Simulation summary

| formula | system | functional | remark | energy of substitutional N relative to the lowest-energy N configuration there [eV] | interstitial N energy relative to the most stable N site there [eV] |
|---|---|---|---|---|---|
| N diffusion along the coincidence interface of Rh(111) with N-terminated TiN(111) | 16:13 coincidence cell, rotation angle 13.9°, TiN strained by -0.4% and -0.4% | DFT (PBEsol) | the same calculation in r2SCAN missed its lab check; an idealized interface | 0.00 | 0.04 |